- Pt₄SiSr₂Zn₃ in #115: DFT-r2SCAN unscreened plasma energy of free electrons 4.44 eV, least unscreened plasma energy over polarisations 2.84 eV, lowest plasmon 11.98 eV, plasmonic quality −ε1/ε2 at 633 nm 0.46, sunlight absorbed by an opaque piece 36 %, daylight through a 10 nm film 30 %
- La5NbN6 in C2/m: DFT-r2SCAN elastic constant (C44) 76.9 GPa, elastic constant (C55) 81.7 GPa, elastic constant (C66) 68.8 GPa, elastic constant (C15) 5.6 GPa, elastic constant (C25) -5.5 GPa, elastic constant (C35) 1.3 GPa
- AsBCoNa₃O₇ in #11: r2SCAN+U mean Bader basin volume (Na) 8.4 Å³, mean Bader basin volume (Co) 7.7 Å³, mean Bader basin volume (B) 1.7 Å³, mean Bader basin volume (As) 7.8 Å³, mean Bader basin volume (O) 15.3 Å³
- CuGe₂RhSr in #119: DFT-r2SCAN unscreened plasma energy of free electrons 5.07 eV, least unscreened plasma energy over polarisations 4.96 eV, lowest plasmon 14.20 eV, plasmonic quality −ε1/ε2 at 633 nm 0.28, sunlight absorbed by an opaque piece 42 %, daylight through a 10 nm film 50 %